{"formula": "ZnCdV₂O₇", "sg": "C2", "xc": "PBE+U", "remark": "doubtful: it includes the strain energy of another functional's geometry", "energy of mixing from Cd2V2O7 and Zn2V2O7 in the C2/m structure [meV/atom]": 7.321}